Calculated properties

When the gas-phase dissociative electron attachment e⁻ + Si(O)Me2 → Si(O)Me⁻ + CH3 is calculated with r²SCAN-D4//ωB97X-D3(BJ) (remark: not checked against measurements), the thermochemical reaction threshold ΔE(0 K) is 1.66 eV.
When the gas-phase dissociative electron attachment e⁻ + SiMe2 → SiMe⁻ + CH3 is calculated with r²SCAN-D4//ωB97X-D3(BJ) (remark: not checked against measurements), the thermochemical reaction threshold ΔE(0 K) is 1.91 eV.